Calculated properties

Crystal	Symmetry	System	Method	Smallest-magnitude principal value of the ¹⁷O hyperfine tensor [MHz]	Intermediate-magnitude principal value of the ¹⁷O hyperfine tensor [MHz]	Largest-magnitude principal value of the ¹⁷O hyperfine tensor [MHz]	Core-polarization contribution to the ¹⁷O isotropic hyperfine coupling constant [MHz]
alpha-quartz SiO2	P3221	Fe on Si's site, charge +1, spin 3/2, about C2 symmetry, nucleus: O with 2 Si at 1.60 to 1.63 Å, 3.5 Å from the atom with the most spin, mean of 2 alike	HSE06	-0.56	-0.79	-1.77	0.11
α-Al2O3	R-3c	C on O's site, charge +3, spin 1/2, about C1 symmetry, nucleus: O with 1 C at 1.43 Å and 3 Al at 1.95 to 2.07 Å, 1.43 Å from the atom with the most spin	HSE06	3.73	5.18	-34.4	8.66
monoclinic HfO2	-	(N_O–N_O) defect complex, charge +1, spin 1/2, on the O site with 3 Hf at a mean 2.08 Å and the O site with 3 Hf at a mean 2.08 Å, about C1 symmetry, nucleus: O with 4 Hf at 2.15 to 2.26 Å, 5.03 Å from the atom with the most spin	HSE06	-4.40	-4.47	-7.84	0.82